First-principles data

Si(100)-2×1 surface with one NH<sub>2</sub> and one H per dimer and all NH<sub>2</sub> groups aligned on one side of the row, reaction N-H* + BCl3 → N-BCl2* + HCl (first ligand exchange), 1.18 nm² supercell
functional: RPBE//r2SCAN+rVV10
remark: r2SCAN+rVV10 missed its lab check on barriers
activation barrier (from the adsorbed state): 0.37 eV
transition-state energy (relative to the separated reactants): 0.22 eV
reverse barrier (from an intermediate): 0.56 eV
overall barrier (largest rise from any state to a later one, desorption included): 0.37 eV

amorphous Al<sub>2</sub>O<sub>3</sub> with 7.2 OH per 100 Å² of surface, reaction C6H5S* + H2 → PhSH + H* at a full inhibitor layer of benzenethiol (bound by PhSH + OH* → C6H5S* + H2O; 2.7 per nm²), 1.11 nm² supercell
functional: optB88-vdW//r2SCAN+rVV10
remark: r2SCAN+rVV10 missed its lab check on layers' densities and losses; a higher saddle may lie on the way; includes a surface proton's move; one patch of a glass that a learned potential made; other bonds change too; the reference surface relaxed to a lower form; the slab has a lower form
activation barrier (from the adsorbed state): 1.43 eV

β-Si3N4(0001) with 6.0 OH and 6.0 NH per nm², reaction OH* + EtOH → OEt* + H2O (EtOH = ethanol), 1.50 nm² cell
functional: rev-vdW-DF2//r2SCAN+rVV10
remark: r2SCAN+rVV10 missed its lab check on barriers; the slab has a lower form
activation barrier (from the adsorbed state): 2.10 eV
transition-state energy (relative to the separated reactants): 1.37 eV

SiO<sub>2</sub> (amorphous, OH surface density 4.1/nm²), etch step (*O)3SiCl + Cl2(g) → (*O)2SiCl2 + *OCl (Cl2 breaking the Si-O back bond), four-coordinate Si site, Si-O = 1.61/1.63/1.64 Å and Si-Cl = 2.01 Å in the initial state, 1.64 Å bond dissociates, 1.45 nm² periodic cell
functional: HSE06-D3(BJ)//r2SCAN+rVV10 with a ωB97M-V cluster correction
remark: r2SCAN+rVV10 missed its lab check on barriers; a lower path may exist; one patch of a glass that a learned potential made; one site of one small amorphous model; the surface is metastable, as it has a lower form
activation barrier (from the adsorbed state): 3.53 eV
transition-state energy (relative to the separated reactants): 3.05 eV
reverse barrier: 2.69 eV
overall barrier (largest rise from any state to a later one): 3.53 eV

Al<sub>3</sub>O<sub>3</sub>N in non-crystalline form, reaction Al-O + H2O → Al-OH + H-O of one molecule with one Al-O bond, for a single 1.74 Å bond selected for its low transition-state energy, attacked Al coordinated by 3 O and 1 N, leaving O by 3 Al at 117° and 126° to that bond
functional: r2SCAN on r2SCAN+rVV10 geometries
remark: barely checked against measurements; a learned potential made the glass; other bonds change too; probably about 0.2 eV too low, to judge by coupled cluster on molecules; the search is unsure in glasses with a metal; includes the molecule's move from another atom, where it may react more easily; the attacked bond doesn't fully break
activation barrier (from the molecule's lowest state beside the bond): 0.72 eV

amorphous InGaZnO<sub>4</sub> slab with an areal density of 6.9 OH per nm², etch step *In + *OH + HF(g) + HF(g) → *In-F + HF(g) + H2O(g) (HF turning OH into H2O, with a second HF as the proton's relay, with its F going to In), 1.16 nm² surface cell
functional: rev-vdW-DF2//r2SCAN+rVV10
remark: not checked against measurements; a higher saddle may lie on the way; one patch of a glass that a learned potential made; the saddle covers only a later part of the step; the surface is metastable, as it has a lower form
activation barrier (from the start of the path): 0.12 eV
transition-state energy (relative to the separated reactants): -1.73 eV
overall barrier (largest rise from any state to a later one, desorption included): 1.39 eV

hydroxylated monoclinic ZrO2(-111), with 4.5 bridging OH per nm², carrying the product of O-H* + Ru(tmm)(CO)3 → O-Ru(CO)3(tmm·H)*, reaction Ru(CO)3(tmm·H)* + H2 → RuH(CO)3* + tmm·H2, 1.33 nm² supercell
functional: rev-vdW-DF2//r2SCAN+rVV10
remark: not checked against measurements
activation barrier (from the adsorbed state): 1.24 eV
transition-state energy (relative to the separated reactants): 1.11 eV
reaction energy (from the separated reactants to the adsorbed products): -0.48 eV
reaction energy (from the separated reactants to the separated products): 0.54 eV
reaction energy (from the separated reactants to the separated products, with the surface annealed): -0.63 eV
desorption energy of the gaseous product: 1.01 eV

Si<sub>0.5</sub>Ge<sub>0.5</sub>(100)-p(2×2) (bare surface, buckled dimers), reaction SiH3Me → SiH2Me* + H* (SiH3Me = methylsilane), 1.22 nm² supercell
functional: HSE06-D3(BJ)//r2SCAN+rVV10
remark: r2SCAN+rVV10 missed its lab check on barriers; a lower path may exist; one random arrangement of the alloy
activation barrier (from the adsorbed state): 0.48 eV
transition-state energy (relative to the separated reactants): -0.25 eV

bare TiN(100), reaction pyrrole → C4H4N* + H* (by C-H scission, with the H going to the surface's N), 1.16 nm² cell
functional: optB88-vdW//r2SCAN+rVV10
remark: r2SCAN+rVV10 missed its lab check on barriers; its electronic state is in doubt
activation barrier (from the adsorbed state): 1.35 eV
transition-state energy (relative to the separated reactants): 0.57 eV

clean germanium (001) surface with a 2×1 reconstruction, reaction GeH4(g) → GeH3* + H* (dissociative adsorption) at neighbouring atoms of two dimers in one row (bare Ge and bare Ge), 2.56 nm² surface cell
functional: RPBE//r2SCAN+rVV10
remark: r2SCAN+rVV10 missed its lab check on barriers
activation barrier (from the adsorbed state): 0.49 eV
transition-state energy (relative to the separated reactants): 0.67 eV
reverse barrier: 1.44 eV
overall barrier (largest rise from any state to a later one): 0.67 eV